DFT results

BiScSTe2 (R3m) was studied in PBE+D3(BJ), where its formation enthalpy equals -0.89 eV per atom.
Within PET-MAD-S 1.6+D3(BJ) (machine-learned potential), rhombohedral CdHg4S5 (cadmium mercury sulfide) (R3m, no. 160) is found to have a formation enthalpy of -0.38 eV per atom.